A (010) slab of Ge5Si [P2_1/m, monoclinic] (H-capped slab of thickness 8.0 Å) was studied in DFT (r2SCAN), where its E_vac − E_CBM equals 3.14 eV. A neutral platinum vacancy defect in SrPt2Zn4 [P4_2/mnm, tetragonal] (28-atom cell, μi = μi(pure element)) was studied in MACE-MPA-0 (machine-learned potential), where its ΔEf equals 1.80 eV. Ca2CdN2 [I4/mmm, tetragonal] was studied in DFT-PBEsol, where its cell length a equals 3.551 angstrom, its lattice constant c equals 13.37 angstrom, its D_calc equals 4.347 g/cm^3, its nearest-neighbor distance averaged over all atoms equals 2.179 angstrom and its average bond length from Cd to its 2 closest atoms equals 2.052 angstrom. A (100) slab of CaMnF6 [C2/m, monoclinic] (3.9 Å thick layer) was studied in hybrid DFT (HSE06), where its net spin moment equals 0.38 μ_B/atom. Ga substituting for Al in In5AlAs6 [C2] (1 in 4) was studied in hybrid DFT (HSE06), where its energy of substitution equals 0.36 eV. Within hybrid DFT (HSE06), Al substituting for Rh in NbRh3 [Pm-3m] (8.33% Al) is found to have a density of electronic states g(E) within roughly 0.4 eV on either side of the Fermi level of 0.335 states/eV per atom. Within DFT-PBEsol, a (001) slab of NiFe2Se4 [C2/m, monoclinic] (10.4 Å thick layer) is found to have a surface energy of 1.31 J m-2. Within DFT (LDA), a thin film exposing the (10-10) face of MgPd3Cu2 (~7 Å thick ({211} of the parent cubic lattice), outermost Cu replaced by Au) is found to have a density of electronic states g(E) within roughly 0.2 eV on either side of the Fermi level of 0.334 states/eV per atom. A (100) slab of Pb5SSe2Te2 [I4mm, tetragonal] (9.3 Å thick layer) was studied in GAM, where its E_vac − E_CBM equals 3.52 eV. Within DFT-PBEsol, an antimony substitutional on tin (11-fold site) in SrSn4 [C2/c, monoclinic] (1 out of 24) is found to have an energy of substitution of -0.01 eV. An oxygen substitutional on hydrogen (1-fold site) in Ca4Rh3H12 [Im-3m, cubic] (1 out of 24) was studied in DFT (r2SCAN) (remark: doubtful), where its energy of substitution equals -3.77 eV. A (100) slab of RbCl2 [I4/mmm, tetragonal] (6.7 Å thick layer) was studied in DFT-PBEsol, where its surface energy equals 0.31 J m-2. A (110) slab of SrPtIn4 [Cmcm, orthorhombic] (8.8 Å thick layer) was studied in DFT-PBEsol, where its surface energy equals 0.90 J m-2. Within DFT (LDA), CaZnPb [P6_3mc, hexagonal] is found to have a density of electronic states g(E) within roughly 0.2 eV on either side of the Fermi level of 0.148 states/eV per atom. Within PBEsol+SOC, a (0001) slab of NpBr3 [P6_3/m, hexagonal] (8.7 Å thick layer) is found to have an ionization potential (IP) of 4.56 eV. A (001) slab of scheelite-type GdVO4 (8.5 Å thick layer) was studied in DFT (r2SCAN), where its ionization potential (IP) equals 7.44 eV. MgAs2P2 [P2_1/c, monoclinic] was studied in hybrid DFT (HSE06), where its mean atomic volume equals 21.5 Å^3/atom. A beryllium substitutional on aluminum (site 1 of 3) in MoAl5 [P6_322, hexagonal] (1 out of 40) was studied in DFT-PBEsol, where its energy of substitution equals 0.87 eV. Within DFT (r2SCAN), CoNi3Ag2Al6 [I4mm, tetragonal] is found to have a ΔEf of -0.43 eV atom⁻¹. Ti8Al4CN3 [P-3m1] was studied in DFT (LDA), where its density of electronic states g(E) within roughly 0.4 eV on either side of the Fermi level equals 0.440 states/eV per atom. A gold substitutional on aluminum in Ti3AlC [C2/m, monoclinic] (1 out of 7) was studied in BEEF-vdW, where its density of electronic states g(E) within roughly 0.4 eV on either side of the Fermi level equals 0.691 states/eV per atom. Within LAK, K2ICl [P4/mmm, tetragonal] is found to have an E_mix (ref. KCl and KI, both Fm-3m) of 67.17 meV per atom. Within DFT (r2SCAN), a zirconium substitutional on hafnium (11-fold site) in Hf6CoP2 [P31m, trigonal] (1 out of 36) is found to have a density of electronic states g(E) within roughly 0.4 eV on either side of the Fermi level of 0.660 states/eV per atom. A (10-10) slab of PdF3 [P321, trigonal] (10.9 Å thick layer) was studied in hybrid DFT (HSE06), where its density of electronic states g(E) within roughly 0.2 eV on either side of the Fermi level equals 0.228 states/eV per atom. Within DFT (LDA), C3N2H4I [C2/m, monoclinic] is found to have an average electron effective mass of 1.81 m_0. Within r²SCAN+D3(BJ), an ultrathin sheet of Hf2ZrTi2S10 [C2/m, monoclinic] (2 ML) is found to have a nearest-neighbor distance averaged over all atoms of 2.468 angstrom, a distance between the outermost atomic planes of 8.761 angstrom and an average spacing between neighboring layers of 5.814 angstrom. Within DFT (LDA), Hg6ZnCdTe8 [P1, triclinic] is found to have an E_mix (ref. Hg3ZnTe4 and Hg3CdTe4, both Pc) of 0.315 meV per atom. Within DFT-PBEsol, a beryllium substitutional on silver in α′-Ag3In [Pm-3m, cubic] (1 out of 24) is found to have an average nearest-neighbor distance at the 12-coordinate dopant site of 2.856 angstrom and a per-atom volume change ΔV/V0 of -1.081 %. Within hybrid DFT (HSE06), a (110) slab of La2NSeF [C2/m, monoclinic] (7.6 Å thick layer) (remark: doubtful: the cells may differ in a second way, such as a distortion that only some of them made, so their differences needn't come from the stated change) is found to have a calculated smallest direct gap of 2.770 eV. Within DFT-PBEsol, Ca2AgIn [Pmma, orthorhombic] is found to have a mean atomic volume of 25.7 Å^3/atom. Within hybrid DFT (HSE06), monoclinic CaGe2O5 is found to have a calculated largest energy gap near the Fermi level of 4.648 eV and a calculated energy gap between occupied and unoccupied states of 4.648 eV. A (100) slab of Li2HgSiSe4 [I-42m, tetragonal] (11.4 Å thick layer) was studied in hybrid DFT (HSE06), where its calculated smallest direct gap equals 2.131 eV.